DFT results

Formula & Symmetry & Case & Theory & Remark & Result \\
\hline
Li–Re pair (neutral atoms, isolated) & - & for the lowest-energy unrestricted determinant found & scalar-relativistic Hartree-Fock & unlike r2SCAN's & net number of unpaired spins at a separation of 0.3 Å 2; net number of unpaired spins at a separation of 0.35 Å 2; net number of unpaired spins at a separation of 0.4 Å 2; net number of unpaired spins at a separation of 0.45 Å 2; net number of unpaired spins at a separation of 0.7 Å 2; net number of unpaired spins at a separation of 0.8 Å 2 \\
Ta at the (11-24)[1-100] symmetric tilt grain boundary in hcp Ru & - & substituting for Ru, 1.55 solute atoms per nm² & r2SCAN + Landauer transport & this method missed its lab check on pure metals' clean boundaries; may not be converged & solute contribution to the specific grain boundary resistance -0.006 fΩ m²; specific resistance 0.737 fΩ m²; average probability of electron reflection 56.5 %; G/A (Landauer) 0.7670 ×10¹⁵ S/m² \\
gas-phase reaction TaF5(NH3) → TaF5 + NH3 & - & - & PBE0-D3(BJ) & - & d(Ta-N) to the leaving ligand in the reactant 2.310 angstrom; sum of Wiberg-Mayer bond orders to the leaving ligand 0.38; relaxed force constant (1/compliance constant) of the scissile bond 124 N/m; Q_Bader(L), L = leaving ligand, reactant geometry 0.14 e; unrelaxed electronic dissociation energy 168 kJ mol⁻¹ \\
Al3Ta & I4/mmm & (213) surface, outer planes as cut: Al/Al/Ta/Al at depths of 0.0/0.4/0.7/1.1 Å, axes: 3.8 × 3.8 × 8.6 Å & RPBE//rev-vdW-DF2 & not checked against measurements & surface energy γ (at mid-range chemical potentials) 1.64 J m⁻² \\
a free-standing (001) film of 8 cation layers cut from monoclinic (P21/c) Hf0.5Zr0.5O2 & - & Hf and Zr in alternate planes, with 2 H2O taken up on each face per 27 Å² cell & PBEsol on r2SCAN+rVV10 geometries & not checked against measurements & total energy referenced to the bulk monoclinic (P21/c) crystal and isolated H₂O molecules at T = 0 K -29.1 meV per cation; parent-crystal ΔE vs. bulk monoclinic (P21/c) 0.1 meV per cation \\
antiparallel bilayer of HfS2 on GaS midway between AbbA BaC and AbbA CbA stacking & - & sites labeled bottom to top, uppercase for anions and lowercase for cations, strained to the same lattice parameter & DFT-LDA & not checked against measurements & energy difference from the AbbA BaC stacking order 3.51 meV per unit cell; interlayer distance between facing atomic planes 3.041 angstrom; electrostatic potential offset between vacuum plateaus (top minus bottom) -72.6 mV \\
4H-SiC & P6₃mc & V_C-Hᵢ, 4H structure, charge state -1, at the carbon site coordinated by 4 silicon atoms at 1.89 Å & r2SCAN meta-GGA & the vacancy's electrons may be shared out unevenly & Bader charge of one Si atom 1.7 Å from the defect center (lower value of the 2 types at that distance) 2.12 e; Si QTAIM charge (single atom, 1.7 Å from the defect centre, higher-valued of 2 site types there) 2.22 e; ⟨q_Bader⟩ over 2 Si atoms at 2.0 Å from the defect centre 1.91 e; ⟨q_Bader⟩ over 4 C atoms at 2.8 Å from the defect centre -2.73 e; ⟨q_Bader⟩ over 2 C atoms at 3.0 Å from the defect centre -2.63 e; net Bader charge of one carbon atom located 3.2 Å from the centre of the defect -2.75 e \\
NiAl & Pm-3m & Mo on Al's site at the antiphase boundary on (112), with a shift of 1/2[11-1] & r2SCAN meta-GGA & - & QTAIM charge of Mo in the site adjacent to the fault plane -0.34 e; d_min(Mo–X) at the site nearest the fault plane, X = any neighboring atom 2.459 angstrom; Bader charge on Mo in the bulk-like region far from the fault 0.47 e; dNN(Mo) far from the fault 2.492 angstrom; relaxation volume far from the fault 4.6 Å³ \\
amorphous In-Zn oxide (In:Zn = 1:1) & - & O atom (neighbours Zn at 1.95 Å (which has 4 O), In at 2.09 Å (5 O), In at 2.11 Å (5 O); 2.64 Å from the defect) at an O vacancy (charge +1; the missing O was bonded to 2 In and 1 Zn; nearest metals In at 1.9 Å, In at 2.0 Å, Zn at 2.1 Å, Zn at 3.4 Å and Zn at 3.4 Å) & HSE06 on r2SCAN geometries & a learned potential made the glass; it may ionize in a larger cell; this form is never the stable one in HSE06 & s-orbital spin population in the atom's PAW sphere 0.006 electrons; atomic p spin population (PAW sphere) 0.030 electrons \\
the reaction chain-C6* → CCCC* + C2* on Ru/Si-terminated CsCl-type RuSi(110) & - & chain-C6: a chain of bare carbon atoms & optB88-vdW//rev-vdW-DF2 & the same calculation in rev-vdW-DF2 missed its lab check; the surface itself rearranges; a much lower path may exist & activation energy (Ea) relative to the adsorbed reactant state 1.80 eV \\
substitutional Rh on the Zr site in amorphous Ru₅₀Zr₅₀ & - & site average & RPBE on r2SCAN geometries & not checked against measurements; a learned potential made the glass; some hops end in hardly any well; only 1 site gave a value; sites were chosen for an easy hop of the host's atom & hopping barrier to a neighbouring vacant Zr site 0.40 eV \\
amorphous In-Ga-Zn-O (In:Ga:Zn = 1:3:6) & - & O atom (neighbours Ga at 1.82 Å (which has 3 O), Ga at 1.85 Å (4 O), In at 2.28 Å (5 O); 3.26 Å from the defect) at an O vacancy (charge +1; the missing O was bonded to 1 Ga and 3 Zn; nearest metals Ga at 1.8 Å, Zn at 1.9 Å, Zn at 2.3 Å, Zn at 2.7 Å and Zn at 3.0 Å) & r2SCAN meta-GGA & not checked against measurements; a learned potential made the glass; this form is never the stable one in HSE06 & isotropic hyperfine interaction constant of the ¹⁷O nucleus -23.5 MHz; ¹⁷O hyperfine tensor eigenvalue closest to zero -14.8 MHz; ¹⁷O HFC tensor principal value of intermediate magnitude -15.1 MHz; ¹⁷O hyperfine principal value (largest in magnitude) -40.7 MHz \\